First-principles data

* (11-20) RhCo3Pt surface (R3m, #160), 3.9 Å thick film: r2SCAN electron work function 4.67 eV
* ZrAsS (Immm), (100) surface, 8.9 Å film: r²SCAN+SOC electron work function 4.19 eV
* ordered GeS0.5Se0.5, neutral Ge on the Se site (Ge(Se)) in a sheet, 32-atom host supercell: EV93 (remark: doubtful) electron work function 3.87 eV
* LaRuIn4, (001) film, about 15 Å thick (on the ordered crystal's own axes): PBEsol electron work function 3.39 eV
* (001) Nb3Al2C surface (P4132, #213), 5.3 Å thick film: r²SCAN+rVV10 electron work function 3.85 eV
* IrPt8 (I4/mmm), (001) surface, 7.8 Å film: r2SCAN electron work function 5.70 eV
* (11-20) SrLaIr2Ga2 surface (P-3m1, #164), 4.3 Å thick film: vdW-DF-cx electron work function 2.76 eV
* (110) Zr5Ti4Ir4 surface (I4/m, #87), 14.9 Å thick film: HSE06 electron work function 3.42 eV
* (010) sodium nickel dioxide surface (P21/c, #14), 7.5 Å thick film: r²SCAN+rVV10 electron work function 3.85 eV
* (101) VCo3Ga2 surface (P4/mmm, #123), 10.4 Å thick film: PBEsol electron work function 4.32 eV
* (110) Fe2Co surface (I4/mmm, #139), 5.9 Å thick film: HSE12s (remark: doubtful: the cells may be in different spin or electronic states, so their differences needn't come from the stated change) electron work function 4.54 eV
* (11-20) Zr4AuGaN2 surface (P-6m2, #187), 8.1 Å thick film: BEEF-vdW electron work function 3.43 eV
* Pt3Sn (P63/mmc), (0001) surface, 4.6 Å film: HSE06 electron work function 5.20 eV
* HfZrTi2N4 (P4mm), (110) surface, 11.0 Å film: r²SCAN+rVV10 electron work function 2.35 eV
* Sc5AuAl4 (P4/mmm), (110) surface, 7.1 Å film: PBEsol electron work function 3.99 eV
* YNi4As2 (P42/mnm), (001) surface, 5.6 Å film: PBEsol electron work function 4.18 eV
* (001) Fe3Pt2Pd surface (P2/m, #10), 6.5 Å thick film: r2SCAN electron work function 4.87 eV
* Pd4Au3Al (I4/mmm), (100) surface, 6.1 Å film: HSE06 electron work function 5.03 eV
* (10-10) Mg6ZnIn2 surface (P-62m, #189), 14.0 Å thick film: HSE06 electron work function 3.92 eV
* TaNbMo2 (P4/mmm), (110) surface, 4.5 Å film: r²SCAN+SOC electron work function 4.51 eV
* (100) RhNi3 surface (I4/mmm, #139), 7.1 Å thick film: HSE06 (remark: doubtful) electron work function 4.40 eV
* (100) WRh2Cu surface (I4/mmm, #139), 9.6 Å thick film: r2SCAN electron work function 4.86 eV
* (001) La2Ni3Si2 surface (C2/m, #12), 5.9 Å thick film: HSE06 electron work function 3.48 eV
* LaRhPdP2, (100) film, about 8 Å thick (on the ordered crystal's own axes), with Nd for the outermost La: PBEsol electron work function 4.19 eV